{"formula": "amorphous In9Ge10As29Se52", "xc": "r²SCAN+rVV10", "remark": "a learned potential made the glass; this method failed its lab check; its conductivities tend to be low", "Allen-Feldman thermal conductivity at 300 K [W/(m K)]": 0.154, "thermal diffusivity at 300 K [mm²/s]": 0.112}
{"formula": "amorphous (Al2O3)0.565(MgO)0.387(Y2O3)0.048", "xc": "r²SCAN+rVV10", "remark": "a learned potential made the glass; this method failed its lab check; its conductivities tend to be low", "Allen-Feldman thermal conductivity at 300 K [W/(m K)]": 1.37, "thermal diffusivity at 300 K [mm²/s]": 0.555}
{"formula": "amorphous Sb40S50Te10", "xc": "r²SCAN+rVV10", "remark": "a learned potential made the glass; this method failed its lab check; its conductivities tend to be low", "Allen-Feldman thermal conductivity at 300 K [W/(m K)]": 0.199, "thermal diffusivity at 300 K [mm²/s]": 0.149}
{"formula": "amorphous As29Ge22Sb10Te39", "xc": "r²SCAN+rVV10", "remark": "a learned potential made the glass; this method failed its lab check; its conductivities tend to be low", "Allen-Feldman thermal conductivity at 300 K [W/(m K)]": 0.147, "thermal diffusivity at 300 K [mm²/s]": 0.113}
{"formula": "amorphous (SiO2)0.95(ZnO)0.05", "xc": "r²SCAN+rVV10", "remark": "a learned potential made the glass; this method failed its lab check; its conductivities tend to be low", "Allen-Feldman thermal conductivity at 300 K [W/(m K)]": 0.912, "thermal diffusivity at 300 K [mm²/s]": 0.550}
{"formula": "amorphous Ge36As28Te26S10", "xc": "r²SCAN+rVV10", "remark": "a learned potential made the glass; this method failed its lab check; its conductivities tend to be low", "Allen-Feldman thermal conductivity at 300 K [W/(m K)]": 0.173, "thermal diffusivity at 300 K [mm²/s]": 0.123}
{"formula": "amorphous Zr76Hf12Ti12 oxide", "xc": "r²SCAN+rVV10", "remark": "a learned potential made the glass; this method failed its lab check; its conductivities tend to be low", "Allen-Feldman thermal conductivity at 300 K [W/(m K)]": 1.02, "thermal diffusivity at 300 K [mm²/s]": 0.396}
{"formula": "amorphous As23S77", "xc": "r²SCAN+rVV10", "remark": "a learned potential made the glass; this method failed its lab check; its conductivities tend to be low", "Allen-Feldman thermal conductivity at 300 K [W/(m K)]": 0.169, "thermal diffusivity at 300 K [mm²/s]": 0.122}